DFT results

Compound & Case & Functional & Remark & C_Q (e²qQ/h) of ⁷¹Ga [MHz] \\
\hline
non-crystalline Ga-Zn oxide of metal composition Ga:Zn = 2:1 & Ga atom (bonded to 4 O at 1.84 to 1.88 Å), pristine, quenched model 5 & r2SCAN with semicore states & such values missed their lab check; a learned potential made the glass & 36.2 \\
amorphous Ga-Zn oxide (Ga:Zn = 5:1) & Ga atom (bonded to 5 O; 3.86 Å from the defect) at interstitial H (charge -1; as H on metal; nearest metals Ga at 1.6 Å, Ga at 2.3 Å, Ga at 2.6 Å, Ga at 3.0 Å and Ga at 3.2 Å) & LAK on r2SCAN geometries & such values missed their lab check; a learned potential made the glass; usually not the lowest form at this charge; the sign means little, as η is near 1 & -8.3 \\